VMoN2 in P-3m1 by DFT-r2SCAN → formation energy per atom -0.9 eV atom⁻¹
ZrNbF6 in Fm-3m by DFT-PBE → formation energy per atom -3.0 eV atom⁻¹
Mg2CdZn3O6 in Cm by MACE-MPA-0 (machine-learned potential) → formation energy per atom -1.9 eV atom⁻¹
PbSiGe2 in P3m1 by PET-OMAD-S (machine-learned potential) → formation energy per atom 0.2 eV atom⁻¹
ilmenite-type MnSnO3 in R-3 by DFT-PBEsol → formation energy per atom -1.6 eV atom⁻¹
LiAg in Cmcm by PET-MAD-S 1.6 (machine-learned potential) → formation energy per atom -0.1 eV atom⁻¹
CuBiCl4 in C2/m by r²SCAN+D3(BJ)-ATM → formation energy per atom -0.9 eV atom⁻¹
Li2MnN2 in P-3m1 by DFT-r2SCAN → formation energy per atom -0.6 eV atom⁻¹